Simulation summary

Task: estimate the harmonic transition-state theory on r2SCAN+rVV10//rev-vdW-DF2 result for MoON* dissociation to MoO* and N* on β-Mo₂N(001) (Mo/N termination) (remark: the same calculation in rev-vdW-DF2 missed its lab check on barriers).
Answer: log10 of the forward rate constant in s⁻¹ at 200 °C 1.6, log10 of the forward rate constant in s⁻¹ at 300 °C 3.6, log10 of the forward rate constant in s⁻¹ at 400 °C 5.1 and log10 of the reverse reaction rate per site in s⁻¹ at unit coverages and 300 °C 7.0